Calculated properties

Pt9Pd2Sb [P4/mmm] by HSE06 => density of states within about 0.4 eV of the Fermi level 0.871 states/eV per atom
CaGa3Al [I4mm], Cd substituting for Al, 1 in 9 by HSE06 => density of states within about 0.4 eV of the Fermi level 0.216 states/eV per atom
Hf2Zr3Sb3 [P63/mcm], neutral hydrogen interstitial, 32-atom supercell by HISS => density of states within about 0.4 eV of the Fermi level 0.558 states/eV per atom
TiFe4Zn [F-43m], substitutional magnesium on the zinc site, 1 in every 4 substituted by BEEF-vdW (remark: doubtful) => density of states within about 0.4 eV of the Fermi level 0.863 states/eV per atom, spin polarisation near the Fermi level -14.16 %, net spin moment of the cell 24.62 μB, largest spin moment on one atom 1.870 μB
MgRh3B [Pm-3m] by r²SCAN => density of states within about 0.4 eV of the Fermi level 0.734 states/eV per atom
Pt3Pd3Ge2Si [P3], neutral Ge vacancy (3-fold site), 27-atom cell by optB88-vdW => density of states within about 0.4 eV of the Fermi level 0.368 states/eV per atom
Y5BSe4 [I4/m], substitutional indium on the yttrium site (next to 2 B and 4 Se), 1 in every 15 substituted by r2SCAN-L => density of states within about 0.4 eV of the Fermi level 0.398 states/eV per atom
VNbO4 [Pbcn], Ni substituting for V, 1 in 8 by HSE06 => density of states within about 0.4 eV of the Fermi level 0.001 states/eV per atom, net spin moment of the cell 15 μB, largest spin moment on one atom 1.722 μB
TaO [Pm-3m] by WC => density of states within about 0.4 eV of the Fermi level 0.332 states/eV per atom
Ni4CuRhAl8 [Cmmm] by r2SCAN+rVV10 => density of states within about 0.4 eV of the Fermi level 0.675 states/eV per atom
rock-salt InP, substitutional yttrium on the indium site, 1 in every 16 substituted by r²SCAN => density of states within about 0.4 eV of the Fermi level 0.442 states/eV per atom
Mg4Au2Zn [R-3m] by HISS => density of states within about 0.4 eV of the Fermi level 0.264 states/eV per atom
Ta2NiAl3 [R-3m], substitutional lead on the aluminum site, 1 in every 12 substituted by r2SCAN+SOC => density of states within about 0.4 eV of the Fermi level 0.462 states/eV per atom
Pd3Cu [Pm-3m], Cd substituting for Cu, 1 in 8 by r²SCAN => density of states within about 0.4 eV of the Fermi level 0.865 states/eV per atom
SrInBi2 [P4/mmm], neutral strontium self-interstitial, 32-atom supercell by PBEsol => density of states within about 0.4 eV of the Fermi level 0.454 states/eV per atom
Mn2Au3Al [P4mm], neutral Al vacancy, 24-atom cell by HSE06 => density of states within about 0.4 eV of the Fermi level 0.229 states/eV per atom, spin polarisation near the Fermi level 5.73 %, net spin moment of the cell 35.13 μB, largest spin moment on one atom 4.479 μB
Ca2Zn4Ga3Si [P-4m2], neutral Zn vacancy (site 3 of 3), 30-atom cell by BEEF-vdW => density of states within about 0.4 eV of the Fermi level 0.309 states/eV per atom
YPd2Sb [P63/mmc], neutral vacancy on the antimony sublattice, 32-atom supercell by r2SCAN+SOC => density of states within about 0.4 eV of the Fermi level 0.537 states/eV per atom
TiMo3S6Te2 [P1] by rVV10 (remark: doubtful: it relaxed to a cell whose proportions differ from the given one's by over 8%) => density of states within about 0.4 eV of the Fermi level 0.407 states/eV per atom
Y4SbBi3 [P2/c], neutral vacancy on the bismuth sublattice (site 1 of 3), 32-atom supercell by PBEsol (remark: doubtful: the average over energy may be far from the value at the Fermi level itself, and can even change the other way) => density of states within about 0.4 eV of the Fermi level 0.274 states/eV per atom
TaMo3Se4Te4 [Cm], neutral tellurium-on-molybdenum antisite defect (site 3 of 3), 24-atom supercell by rVV10 => density of states within about 0.4 eV of the Fermi level 0.271 states/eV per atom
YPt5As [P4/mmm], Sn substituting for As, 1 in 4 by HSE06 => density of states within about 0.4 eV of the Fermi level 0.143 states/eV per atom
MgPt5P [P4/mmm], substitutional antimony on the phosphorus site, 1 in every 4 substituted by HISS => density of states within about 0.4 eV of the Fermi level 0.288 states/eV per atom
A15 Nb3Au, substitutional zirconium on the gold site, x_Zr = 6.25% by PBEsol => density of states within about 0.4 eV of the Fermi level 1.112 states/eV per atom
Y5ScAl4 [P4/mmm], neutral vacancy on the scandium sublattice, 40-atom supercell by HSE06 => density of states within about 0.4 eV of the Fermi level 0.496 states/eV per atom
Sc4CoPd2Zn [R-3m], neutral vacancy on the cobalt sublattice, 32-atom supercell by BEEF-vdW => density of states within about 0.4 eV of the Fermi level 0.783 states/eV per atom
Pd3In [Pm-3m], substitutional rhenium on the palladium site, 1 in every 24 substituted by HISS => density of states within about 0.4 eV of the Fermi level 0.359 states/eV per atom
ScGeSe [P4/nmm] by r²SCAN (remark: doubtful) => density of states within about 0.4 eV of the Fermi level 0.330 states/eV per atom
Sc2VRh5B2 [P4/mbm] by HSE06 => density of states within about 0.4 eV of the Fermi level 0.175 states/eV per atom, spin polarisation near the Fermi level 16.22 %, largest spin moment on one atom 1.676 μB
δ-Pd2Al3, substitutional lithium on the aluminum site (11-fold site), 1 in every 18 substituted by HSE06 => density of states within about 0.4 eV of the Fermi level 0.232 states/eV per atom
Mn2CrGeS6 [R3], neutral copper interstitial, 30-atom supercell by PBEsol => density of states within about 0.4 eV of the Fermi level 0.565 states/eV per atom, spin polarisation near the Fermi level -59.07 %, net spin moment of the cell 17.05 μB, largest spin moment on one atom 2.385 μB
Y8Sn5Bi [I-4] by HSE06 => density of states within about 0.4 eV of the Fermi level 0.605 states/eV per atom